First-principles data

Task: estimate the r²SCAN result for the Σ33 (118)[1-10] symmetric tilt grain boundary in bcc W.
Answer: nearest-neighbor W-W distance (shortest) 2.62 Å